Calculated properties

crystal  symmetry  system  functional  result
defect chalcopyrite CdAl2Te4  I-4  Au substituting for Cd, 1 in 5  DFT-PBE  energy of substitution 1.4 eV
wurtzite magnesium telluride  -  (11-20) surface, d$_{slab}$ = 13.8 Å  DFT-r2SCAN  surface energy per unit area 0.4 J m⁻²
MgBC  #187  -  DFT-PBEsol  a-axis lattice constant 2.846 Å; lattice constant c 3.703 Å; ρ 3.012 g cm⁻³; avg. NN distance r$_{NN}$ 1.921 Å; closest atom–atom distance 1.643 Å
rock-salt LuBi  Fm-3m  -  DFT-PBEsol  density of states within about 0.2 eV of the Fermi energy 0.153 states/eV per atom; average v$_F$ 7.530 10⁵ m/s